- CsLa<sub>3</sub>SnTe<sub>3</sub> (cesium lanthanum tin telluride) [Pm-3m]: r2SCAN+rVV10 mass density 5.79 g cm⁻³, cohesive energy per atom 4.47 eV/atom, D(E<sub>F</sub>) 0.049 per eV per atom
- CuTcO<sub>4</sub> (copper technetium oxide) [Cmcm]: r2SCAN+U+rVV10 mass density 4.84 g cm⁻³, signed distance to the hull of all other phases (positive above) -7 meV per atom
- intermetallic Fe<sub>4</sub>Co<sub>2</sub>GaBi<sub>2</sub> [Cmcm]: r2SCAN meta-GGA mass density 9.24 g cm⁻³, signed distance to the hull of all other phases (positive above) 272 meV per atom, cohesive energy per atom 3.82 eV/atom, D(E<sub>F</sub>) 0.43 per eV per atom
- ZrRhIr2Au2 [C2/m]: r2SCAN meta-GGA mass density 16.69 g cm⁻³, cohesive energy per atom 5.83 eV/atom, D(E<sub>F</sub>) 0.561 per eV per atom
- ZrCo2Si2 [Pbcm]: r2SCAN meta-GGA mass density 6.77 g cm⁻³, signed distance to the hull of all other phases (positive above) 132 meV per atom, cohesive energy per atom 5.51 eV/atom, D(E<sub>F</sub>) 0.55 per eV per atom
- orthorhombic lutetium trifluoride: r2SCAN meta-GGA mass density 8.30 g cm⁻³, signed distance to the hull of all other phases (positive above) -1005 meV per atom, cohesive energy per atom 6.13 eV/atom [expt.: density = 8.3 g/cm³ (orthorhombic, 298 K)]
- TiSeS [Pnma]: DFT (PBEsol) mass density 4.30 g cm⁻³, signed distance to the hull of all other phases (positive above) 11 meV per atom, D(E<sub>F</sub>) 0.24 per eV per atom
- LaGa5Pb [P4/nmm]: DFT (PBEsol) mass density 7.57 g cm⁻³, signed distance to the hull of all other phases (positive above) 42 meV per atom, D(E<sub>F</sub>) 0.30 per eV per atom